Simulation summary

compound, space group, system, method, remark, result
Ba3AlAs3, "Cmce, orthorhombic", "neutral vacancy on the As sublattice (V_As) (next to 1 Al), 28-atom supercell, elemental reference states", MACE-MPA-0 (machine-learned potential), -, formation energy 2.88 eV
CdSbS2Br, "C2/m, monoclinic", "(010) face, 7.8-Å-thick slab", DFT (PBEsol), -, VBM depth below vacuum 6.12 eV
Ca3Hf3Sn2C2, "P-4m2, tetragonal", -, PET-OMAD-S (machine-learned potential), -, Hill shear modulus 63.15 GPa; Hill Young's modulus EH 153.4 GPa; stiffness matrix element C11 186.9 GPa; stiffness matrix element C12 43.80 GPa; stiffness matrix element C13 39.58 GPa; stiffness matrix element C33 186.5 GPa
Ag5CuSn2, "Pmm2, orthorhombic", -, r2SCAN meta-GGA, -, density of states within about 0.4 eV of the Fermi energy 0.249 states/eV per atom
Zn4S3O, "P-43m, cubic", -, HSE06 hybrid DFT, -, computed bandgap energy 2.25 eV
Ga2Al3As5, "P1, triclinic", -, r2SCAN meta-GGA, -, computed largest gap near EF 1.468 eV; computed highest occupied to lowest unoccupied eigenvalue gap 1.468 eV
Sn3SiO8, "P2, monoclinic", -, HSE06@PBE, -, computed bandgap energy 3.58 eV
Ni2Cu2N, P4/mmm, -, DFT-LDA, doubtful, density of states within about 0.4 eV of the Fermi energy 0.676 states/eV per atom; spin polarization near EF -24.28 %